First-principles data

crystal & symmetry & case & theory & remark & result \\
\hline
tetragonal CrIr(110) surface & P4/mmm & 5.6 Å thick film & TASK & doubtful: the run may have ended in a false, metastable or unconverged electronic or spin state & spin polarisation near the Fermi level 48.50 %; largest atomic spin magnetic moment 3.734 μB \\
hexagonal SnTe(11-20) surface & P63/mmc & 10.8 Å thick film & r2SCAN & - & density of electronic states g(E) within roughly 0.2 eV on either side of the Fermi level 0.150 states/eV per atom \\
CdMgZn4O6 & Cm & - & MACE-MPA-0+D3(BJ) (machine-learned potential) & - & VRH shear modulus G 33.34 GPa; Young's modulus (Voigt–Reuss–Hill average) 91.78 GPa; largest normal-mode wavenumber at the simulation cell's Brillouin-zone center 569.4 cm-1; ΔE_mix vs. Cm CdZn5O6 and Cm CdMg5O6 -0.587 meV per atom; Hill-averaged Poisson ratio 0.377; polycrystalline longitudinal elastic wave velocity vl 5.601 km/s \\
orthorhombic ZrRhPdAu & Pmmm & Zn_Pd center, 1/8 substitution & r2SCAN & - & ΔE_sub 1.7 eV \\
rhombohedral ZrS2 & R-3m & nanosheet, 3 layers thick & rVV10 & - & hole effective mass (harmonic mean over directions) 0.278 m_0 \\
tetragonal InGaAs2 & P4/mmm & - & LDA & - & incompressibility 77 GPa \\
rhombohedral Ba2AuP(11-20) surface & R-3m & 4.6 Å thick film & PBEsol & - & surface formation energy 0.5 J/m2 \\
WCr3 & - & thin film exposing the (110) face, t ≈ 8 Å, outermost Cr atoms replaced with Mo & LDA & - & theoretical bandgap energy 0.0 eV \\
PdPt2Si2 & P4/mbm & - & PBEsol & - & incompressibility 217 GPa \\
V5GaAl2 & - & thin film exposing the (100) face, film thickness ca. 9 Å, Miller indices {110} in the underlying tetragonal lattice, Zn substitution at the outermost Al positions & HSE06 & - & density of electronic states g(E) within roughly 0.2 eV on either side of the Fermi level 0.554 states/eV per atom \\
trigonal AlB3P2As2(11-20) surface & P3m1 & 8.4 Å thick film & PBEsol & - & E_vac − E_CBM 4.6 eV \\
tetragonal Ti2RuNi2Al5(110) surface & P4/mmm & 4.1 Å thick film & PBEsol & - & surface formation energy 2.0 J/m2 \\
Pd5HgSe & P4/mmm & neutral Pd interstitial, 28-atom cell & r2SCAN & - & density of electronic states g(E) within roughly 0.4 eV on either side of the Fermi level 0.467 states/eV per atom \\
tetragonal Hf4ZrC2N3(110) surface & I4mm & 9.1 Å thick film & r2SCAN & - & mean distance to the closest neighbouring atom 2.182 Å; z_max − z_min of the slab's atomic positions 7.104 Å; shortest interatomic contact 2.052 Å \\
monoclinic ScNbO4 & C2/m & - & r2SCAN+rVV10 & - & formation enthalpy -3.4 eV/atom \\
tetragonal Y4Ir3Au & P4/mmm & Ta_Y center (13-fold site), Ta doping level: 25% & HSE06 & - & density of electronic states g(E) within roughly 0.4 eV on either side of the Fermi level 0.464 states/eV per atom \\